Simulation summary

| Formula | Space group | Functional | Remark | Formation energy [eV/atom] |
|---|---|---|---|---|
| Cu<sub>5</sub>PtNi<sub>2</sub> | I4/mmm | WC | doubtful: it includes the strain energy of another functional's geometry | 0.0 |
| CrFe<sub>2</sub>Ru | I4/mmm | vdW-DF | doubtful: it includes the strain energy of another functional's geometry | 0.2 |